| formula | space group | case | method | remark | result |
|---|---|---|---|---|---|
| the gas-phase reaction Al(CH3)2Cl → Al(CH3) + CH3Cl | - | - | rev-vdW-DF2//PBE0-D3(BJ) | not checked against measurements | reaction enthalpy at 298 K 326.8 kJ/mol |
| pristine NiAl(110) | - | Cl atom (bonded to P; one of 3 alike) of intact adsorbed PCl3, surface coverage 1.08 nm⁻² | PBEsol ΔSCF on r2SCAN+rVV10 geometries | not checked against measurements; at best metastable, as a reacted form is lower | core-level Cl 2p3/2 binding-energy shift (relative to Cl bonded to P in gaseous PCl3, after adding the adsorbate-free surface's work function) -2.48 eV |
| NH2/NH3-terminated AlN(0001) (3:1 ratio, all surface Al atoms capped) | - | band of the Al-N stretch of NH2 bonded to Al (mixed with the motion of the slab's own bonds; the higher in wavenumber of 2 such; one mode per cell), 1.0 nm² surface cell | r2SCAN+rVV10 | the slab has an unscreened polarization field; less sure, as it couples to atoms that were held | harmonic wavenumber 738 cm-1; harmonic wavenumber with D in place of H 722 cm-1 |
| Mg_Si in MoSi2(112) (tetragonal phase, Si termination, depth 2.5 Å) | - | - | BEEF-vdW on rescaled rev-vdW-DF2 geometries | the same calculation in rev-vdW-DF2 missed its lab check on pure metals | substitution energy (Mg taken from solid Mg, Si returned to solid Si) 1.45 eV; segregation energy (from the like site 4.4 Å deep, negative if this site is favored) -0.03 eV |
| gas-phase dissociation HfMe3⁺ → HfMe2⁺ + CH3 | - | - | ωB97M-V//ωB97X-D3(BJ) | not checked against measurements | dissociation energy at 0 K 3.32 eV |
| polar orthorhombic hafnium oxide | Pca21, No. 29 | (Al_Hf–V_O) defect complex, minimum-energy configuration at every charge state | DFT-r2SCAN | its two charges lie on unlike sites or axes; not checked against measurements | transition level above valence band (+1/0) 3.22 eV; pressure coefficient of the transition level's height above the valence band (+1/0) -41 meV/GPa; pressure coefficient of the transition level's depth below the conduction band (+1/0) 53 meV/GPa |
| interstitial H near the interface of amorphous HfO2 on amorphous In3GaZn2O8 | - | 7.0 Å into the amorphous In3GaZn2O8 from interface 2, bonded to 1 O at charge +1, bonded to 2 In at charge -1 | HISS | one site in one model; one charge is only metastable; the glass itself may hold the carrier; its depth differs with its charge; the same calculation in HSE06 missed its lab check | transition level above valence band of amorphous In3GaZn2O8 (+1/-1) 3.68 eV |
| diffusion of the Co vacancy along the coincidence interface of B20 CoSi(001) with Ta-terminated WC-type TaN(0001) | - | domain-matched at 8:21 surface unit cells, 0° twist, TaN carrying strains of -0.5% and -1.5% | DFT-r2SCAN | this method missed its lab check; an idealized interface; the host has moments that may be an artifact; not relaxed in its magnetic state; the saddle's electronic state is unsure; the interface was relaxed in a higher electronic state | migration barrier in the easiest direction minus the bulk's -0.60 eV; migration barrier in the easiest direction minus the bulk's, plus the segregation energy -0.98 eV |
| ZnInGaO4 | R3m | Fe on Zn's site, ordered model, charge +2, 4 unpaired electrons, no free-carrier scattering, averaged over directions | HSE06 (partly with r2SCAN force constants) + T-matrix and Boltzmann transport | the same calculation in r2SCAN missed its lab check on dopants that give free carriers; the defect's scattering is probably a little low; leaves out scattering by the defect's spin or reorientation; the real, disordered material conducts heat much less well | threshold defect concentration (lowering the lattice thermal conductivity at 300 K by 10%) 4.2e+19 cm⁻³; threshold defect concentration (lowering the lattice thermal conductivity at 300 K by 50%) 8.6e+20 cm⁻³ |
| gas-phase oxidative insertion of Rh(Me-amd)(CO) into NH3 to form RhH(Me-amd)(NH2)(CO) | - | Me-amd: N,N'-dimethylacetamidinate | PBE0-D3(BJ)//ωB97X-D3(BJ) | the same calculation in ωB97M-V missed its lab check on transition metals' reaction enthalpies; a species has a lower, rearranged form | reaction enthalpy at 298 K -32.9 kJ/mol |
| dehydrated surface of amorphous SiO2 bearing strained, exposed Si centers and 1.4 free OH groups per square nanometer | - | reaction aniline → NHPh* + H* (by N-H scission, opening one of the surface's Si-O bonds), surface cell area 1.45 nm² | r2SCAN+rVV10 | not checked against measurements; one patch of a glass that a learned potential made; the slab has a lower form | reaction energy (from the separated reactants to the adsorbed products) -1.99 eV |
| LaNi9Si2 | I41/amd | r2SCAN structure | DFT-HSE06 | - | mean Fermi velocity 4.25 ×10⁵ m/s |
| RP-type layered perovskite Sr3Zr2O7 | - | stress-free, space group Cmc21 | DFT-PBEsol | not checked against measurements | lowest zone-center optical phonon (24-atom cell, no LO-TO splitting) 82 cm-1; highest zone-center optical phonon (24-atom cell, no LO-TO splitting) 766 cm-1 |
| Zn migration along the Σ5 (210)[001] symmetric tilt grain boundary in fcc Al | - | - | RPBE | the same calculation in r2SCAN missed its lab check | energy of the substitutional Zn above the most stable state of Zn there 0.00 eV; energy of the pair of substitutional Zn and a vacancy on Al sites above the most stable state of Zn there 0.37 eV; energy of the Zn interstitial or interstitialcy above the most stable state of Zn there 0.07 eV |
| the second transition state in the aqueous cleavage of the Ga-N bond of GaCl2(H2O)-NH2 (a cluster model of GaN) by HBr | - | 3 further explicit waters, etchant at 1 mol/L, its parts already together, a path on which the metal first binds the new group; at this point: Ga-N breaks and H transfer | ωB97M-V/SMD//B3LYP-D4 | - | Ga-N Wiberg bond order (bond to the leaving group) 0.14; intrinsic atomic orbital charge on the central Ga 0.83 e; intrinsic atomic orbital charge on the leaving N -0.83 e |
| bare RuAl(110) | - | N atom (in C4H12N2Si; bonded to 2 C and Si, and to Al of the surface) of reacted SiH2(NMe2)2 (split into C4H12N2Si (on Al and Ru) and 2 × H (on Ru)), coverage 1.00 per nm² | PBEsol ΔSCF on r2SCAN+rVV10 geometries | not checked against measurements; other products may be lower | core-level N 1s binding-energy shift (relative to N bonded to 2 C and Si in gaseous SiH2(NMe2)2, after adding the adsorbate-free surface's work function) -0.59 eV |
| aqueous conversion of [Cd(HO2)2(H2O)5] (capped trigonal prismatic, singlet, ligand bound by 2 O, protonated at O ×2) to [Cd(HO2)2(H2O)4] (octahedral, singlet, ligand bound by 2 O, protonated at O ×2) | - | balanced by liquid water; ligand, in any protonation state: peroxide | ωB97M-V/SMD//B3LYP-D4 with 12 explicit outer waters and a learned potential's vibrations | not checked against measurements; unsure by about 10 kJ/mol | standard Gibbs energy change at 25 °C 12.0 kJ/mol |
| clean (111) facet of Cu | - | reaction MoCl5 → MoCl5* (between the inhibitors) at a full inhibitor layer of acetic acid (bound by AcOH → C2H3O2* + ½ H2; 6.7 per nm²), less one molecule per cell,, in-plane cell area 1.48 nm², pressure of the gas 10 Pa | transition-state theory on optB88-vdW//r2SCAN+rVV10 | not checked against measurements; from a constrained structure, not a true saddle; the adsorbed precursor is ionized, so this holds only at about one per cell; the inhibitors move aside, over an unknown barrier; the product can fall back, so it assumes a further step that takes 1 s; the top may be a constrained point on the way into the layer; with estimated vibrations | log10 of the net rate per site in s⁻¹, ignoring competing reactions (250 °C) 2.6; log10 of the net rate per site in s⁻¹, ignoring competing reactions (400 °C) -1.0; log10 of the net rate per site in s⁻¹, ignoring competing reactions (550 °C) -3.2 |
| two-atom system of uncharged Co and Tl in free space | - | head-on approach along the lowest potential curve found, at the stated c.m. energy | scalar-relativistic r2SCAN | not checked against measurements | distance of closest approach (at 300 eV) 0.891 Å; distance of closest approach (at 1000 eV) 0.661 Å; distance of closest approach (at 3000 eV) 0.4838 Å |
| reaction Ru(C2H5)(Cp)* → Ru(C2H5)* + (Cp)* on Ru(0001) | - | - | rev-vdW-DF2 | this method missed its lab check | activation barrier from the adsorbed reactant 0.38 eV |
| the reaction Ti(NH2)Cl3* → Ti(HCl)(NH)Cl2* on N/Ti-terminated TiN(100) | - | - | r2SCAN+rVV10//rev-vdW-DF2 | this method puts whole depositions too far uphill | reaction energy (each species adsorbed separately) 2.62 eV |
| amorphous Si44O66 cell representing SiOₓ at x = 1.5 | - | reaction Si-O + HF → Si-F + H-O of one molecule with one Si-O bond, at one Si–O bond taken as typical, 1.63 Å long and at 146° to the leaving atom's other bond, attacked Si coordinated to 3 O and 1 Si, leaving O to 2 Si | PBE0-D3(BJ) on r2SCAN+rVV10 geometries | the same calculation in r2SCAN+rVV10 missed its lab check on reaction energies; the glass is a bond-switching model | reaction energy (from the free gas and the empty glass, negative if favourable) 0.30 eV |
| a-Si3N4 surface bearing 4.3 NH2 groups and 4.3 NH groups per nm² | - | reaction N-H* + SiMe2Cl2 → N-SiMe2Cl* + HCl (SiMe2Cl2 = dichlorodimethylsilane), surface cell area 1.16 nm² | HSE06-D3(BJ)//r2SCAN+rVV10 | not checked against measurements; its edge-sharing tetrahedra may be unusually reactive; one patch of a glass that a learned potential made; other bonds change too; the adsorbed by-product has given its proton to another atom; the slab has a lower form | reaction energy (from the separated reactants to the adsorbed products) -1.50 eV; desorption energy of the gaseous product 1.12 eV |
| C40 vanadium disilicide | - | - | r2SCAN + Boltzmann transport | this method missed its lab check | phonon-limited resistivity at 373 K (along a) 92.2 μΩ cm; phonon-limited resistivity at 373 K (along c) 43.9 μΩ cm; phonon-limited resistivity at 373 K (averaged over directions) 67.5 μΩ cm |